With PBE, we obtain for cubic Ti₂C a cell volume per atom of 13.4 Å³/atom.
With r²SCAN, we obtain for K₃B₂TaNb₂O₁₂ (space group Amm2, No. 38) a conduction-band effective mass of 0.64 m0.
With PBE, we obtain for the (110) surface of YAl2N3 (space group Cmc21) (5.0 Å film) a conduction band minimum below the vacuum level of 1.62 eV.
With r2SCAN+rVV10, we obtain for PtO2 (space group P63mc) a computed minimum direct band gap of 2.188 eV.
With PBEsol, we obtain for the lithium silver bromide LiAg₂Br₃ (space group Cmmm, No. 65) a G_VRH of 12.16 GPa, a Young's modulus (Voigt–Reuss–Hill average) of 33.45 GPa, a Poisson's ratio (Voigt–Reuss–Hill average) of 0.375, an aggregate compressional wave velocity V_P of 3.261 km/s and a polycrystalline transverse sound velocity of 1.458 km/s.
With PBEsol, we obtain for the (10-10) surface of LuY (space group R-3m) (7.0 Å film) a WF of 3.21 eV.
With PBEsol, we obtain for LaY2NbO7 (space group Cmcm) (remark: doubtful: it includes the strain energy of another functional's geometry) a heat of formation of -3.44 eV/atom.
With PBEsol, we obtain for the (10-10) face of ordered Al₀.₅Ga₀.₅N (space group R-3m, No. 166) (film 3.4 angstroms in thickness) a valence band maximum below the vacuum level of 5.22 eV.